First-principles data

r2SCAN+rVV10 gives germanium-doped tetragonal-phase Hf<sub>0.5</sub>Zr<sub>0.5</sub>O<sub>2</sub> (P42/nmc), doping level 6.25% of cation sites (Hf<sub>15</sub>Zr<sub>15</sub>Ge<sub>2</sub>O<sub>64</sub> SQS supercell, one configuration, matched to the polar phase's (001) plane at -3% biaxial strain, own lowest-energy orientation) (remark: this method missed its lab check; the tetragonal cell is distorted, and is tetragonal only on average) an energy relative to the polar orthorhombic Pca2_1 film of -31.3 meV per formula unit.
DFT (LDA) gives monoclinic (P21/c) Hf0.5Zr0.5O2 with Mg on 3.12% of the cation sites and compensating vacancies on 1.56% of the O sites (clamped to the polar phase's (001) plane at -2% biaxial strain, in its own lowest orientation, one quasi-random Zr16Hf15MgO63 cell) (remark: not checked against measurements) an energy relative to the polar orthorhombic Pca2_1 film of -29.1 meV per formula unit.
DFT-PBEsol gives Al:HfO<sub>2</sub> in the non-polar Pbcn phase, with Al on 6.25% of cation sites and compensating V_O on 1.56% of O sites (Hf<sub>30</sub>Al<sub>2</sub>O<sub>63</sub> SQS supercell, one configuration, matched to the polar phase's (111) plane at +1% biaxial strain, own lowest-energy orientation) (remark: not checked against measurements) an energy relative to the polar orthorhombic Pca2_1 film of 42.8 meV per formula unit.
DFT-r2SCAN predicts that Ti-doped m-Hf<sub>0.5</sub>Zr<sub>0.5</sub>O<sub>2</sub> (P21/c), 6.25 cat% Ti (Hf<sub>15</sub>Zr<sub>15</sub>Ti<sub>2</sub>O<sub>64</sub> SQS supercell, one configuration, matched to the polar phase's (001) plane at +1% biaxial strain, own lowest-energy orientation) (remark: not checked against measurements) has an energy relative to the polar orthorhombic Pca2_1 film of -46.6 meV per formula unit.
HSE06 on r2SCAN+rVV10 geometries predicts that antipolar orthorhombic (Pbca) Hf0.5Zr0.5O2 with Ca on 3.12% of the cation sites and compensating vacancies on 1.56% of the O sites (clamped to the polar phase's (111) plane at +1% biaxial strain, in its own lowest orientation, one quasi-random Zr16Hf15CaO63 cell) (remark: not checked against measurements) has an energy relative to the polar orthorhombic Pca2_1 film of -4.3 meV per formula unit.
DFT-r2SCAN predicts that Gd-doped antipolar orthorhombic Pbca ZrO<sub>2</sub> with 6.25% Gd on the cation sites and 1.56% charge-compensating O vacancies on the O sites (Zr<sub>30</sub>Gd<sub>2</sub>O<sub>63</sub> SQS supercell, one configuration, matched to the polar phase's (111) plane at 0% biaxial strain, own lowest-energy orientation) (remark: not checked against measurements) has an energy relative to the polar orthorhombic Pca2_1 film of -3.7 meV per formula unit.
HSE06 on r2SCAN+rVV10 geometries gives monoclinic P21/c Hf<sub>0.5</sub>Zr<sub>0.5</sub>O<sub>2</sub> with 6.25% cation-site La doping and 1.56% of O sites vacant for charge compensation (Hf<sub>15</sub>Zr<sub>15</sub>La<sub>2</sub>O<sub>63</sub> SQS supercell, one configuration, matched to the polar phase's (001) plane at +3% biaxial strain, own lowest-energy orientation) (remark: not checked against measurements) an energy relative to the polar orthorhombic Pca2_1 film of -90.1 meV per formula unit.
DFT-PBEsol predicts that vacancy-compensated Sr-doped Pca2₁ HfO<sub>2</sub>, Sr on 3.12% of cation sites and vacancies on 1.56% of O sites (Hf<sub>31</sub>SrO<sub>63</sub> SQS supercell, one configuration, matched to the polar phase's (001) plane at -2% biaxial strain, own lowest-energy orientation) (remark: not checked against measurements) has an energy relative to the polar orthorhombic Pca2_1 film of -23.3 meV per formula unit.